bare TiN(100) surface, surface Ti atom (bonded to 5 N, and to N of the adsorbate; level with the adsorbate-free surface's top heavy atom; one of 2 alike) beside intact adsorbed benzotriazole, adsorbate coverage of 0.86 per nm²; RPBE ΔSCF on r2SCAN+rVV10 geometries (remark: its lab check passed, but had no case like this); Ti 2p3/2 binding energy shift relative to the substrate peak 0.09 eV
bare C54-TiSi2(001), surface Ti atom (bonded to 8 Si, and to 5 C of the adsorbate; 0.5 Å above the adsorbate-free surface's top heavy atom) beside intact adsorbed CoCp2, coverage 0.64 per nm²; r2SCAN ΔSCF on r2SCAN+rVV10 geometries (remark: its lab check passed, but had no case like this; the thin slab distorts; the surface is metastable, as it has a lower form; partly dissociated, with a bond stretched by over 18%); Ti 2p3/2 binding energy shift relative to the substrate peak 1.04 eV; initial-state part of BE(Ti 2p3/2) − BE(substrate Ti 2p3/2) 1.41 eV; final-state contribution to the Ti 2p3/2 core-level shift relative to the substrate peak -0.37 eV
bare anatase TiO2(101), surface Ti atom (bonded to 4 O, and to F of the adsorbate; 0.8 Å below the adsorbate-free surface's top heavy atom) beside reacted MoF6 (split into F5Mo (on O and Ti) and F (on Ti)), coverage 0.86 per nm²; PBEsol ΔSCF on r2SCAN+rVV10 geometries (remark: its lab check passed, but had no case like this; other products may be lower; less sure, as electrons probably drifted into a level that the hole pulls down; less sure for a transition metal in a compound); Ti 2p3/2 binding energy shift relative to the substrate peak 0.14 eV